tetragonal K2Na2OSe (space group P4mm), +1.6% biaxial strain in the (100) plane, other dimensions held
functional: WC
theoretical band gap: 1.62 eV

tetragonal ordered MgS0.25Se0.5Te0.25 (space group P-4m2)
functional: hybrid DFT (HSE06)
theoretical band gap: 2.84 eV

TiPdNiSn (space group F-43m)
functional: LDA (VWN)
theoretical band gap: 0.00 eV

tetragonal WMo8 (space group I4/mmm), +2.4% biaxial strain in the (100) plane
functional: r²SCAN+SOC
theoretical band gap: 0.00 eV

tetragonal ordered NaAl0.5Ga0.5S2 (space group I-4)
functional: GW (G0W0@PBEsol)
theoretical band gap: 4.68 eV

tetragonal ordered BeSn0.5Ge0.5As2 (space group I-4)
functional: mBEEF
theoretical band gap: 1.08 eV

monoclinic Li2CdSnSe2Te2 (space group C2), on the lattice of Li2CdGeSe2Te2
functional: hybrid DFT (HSE06)
theoretical band gap: 1.98 eV

orthorhombic Sc2GaN3 (space group Pmmm)
functional: SCAN0
theoretical band gap: 2.66 eV

HfTa2Ru3 (space group P4/mmm)
functional: AM05
theoretical band gap: 0.00 eV

monoclinic ordered K1.5Rb0.5AgBi (space group Pm)
functional: hybrid DFT (HSE06)
theoretical band gap: 1.17 eV

orthorhombic ordered Sn0.5Ge0.5O2 (space group Pmmm), +3% uniaxial strain along [100]
functional: DD-r²SCANH
theoretical band gap: 3.60 eV

monoclinic ordered Mg0.5Cd0.5Te0.5S0.5 (space group Pm)
functional: TM
theoretical band gap: 1.38 eV